diamond cubic Si in Fd-3m, Al on Si's site next to N on Si's site by DFT-HSE06 → acceptor level (0/−) above E_v 1.07 eV, acceptor level (0/−) below E_c 0.07 eV
K2NiF4-type Rb2MgF4(1 0 0) slab, outermost layer Rb2MgF4, subsurface Rb2MgF4 by DFT-r2SCAN → change in distance of the outermost Mg atoms from the slab midplane on relaxation -0.14 Å, change in distance of the outermost F atoms from the slab midplane on relaxation -0.02 Å, change in distance of the outermost Rb atoms from the slab midplane on relaxation -0.01 Å
Co2AlSi2(0001) slab in P-3m1, outermost layer Si, subsurface Co by DFT-r2SCAN → change in distance of the outermost Si atoms from the slab midplane on relaxation -0.07 Å
tetragonal yttrium orthotantalate(1 1 2) slab in I4_1/a, outermost layer O, subsurface 2 O by DFT-r2SCAN → change in distance of the outermost O atoms from the slab midplane on relaxation -0.11 Å